DFT results

When monoclinic C14H24Sn2 [C2/m] (lattice fixed to that of C14H24Ge2) is calculated with r2SCAN+D3(BJ) (remark: doubtful), the CBM effective mass is 1.91 m_0.